Computed values

Within HSE06 hybrid DFT, a neutral Zr monovacancy (V_{Zr}) (13-fold site) in ordered Hf2.5Zr1.5N (C2/c) (40-atom supercell) is found to have a density of states within about 0.4 eV of the Fermi level of 0.672 states/eV per atom.
Al2VO5 (Cmcm) was studied in DFT (PBEsol), where its density of states within about 0.4 eV of the Fermi level equals 0.343 states/eV per atom, its spin polarisation near the Fermi level equals 98.59 % and its largest spin moment on one atom equals 0.797 μB.
A neutral Be-on-Nb antisite in Be12Nb (I4/mmm) (52-atom cell) was studied in DFT (PBEsol), where its density of states within about 0.4 eV of the Fermi level equals 0.179 states/eV per atom.
Within r2SCAN+D3(BJ), AgZn4In (F-43m) (remark: doubtful) is found to have a density of states within about 0.4 eV of the Fermi level of 0.328 states/eV per atom.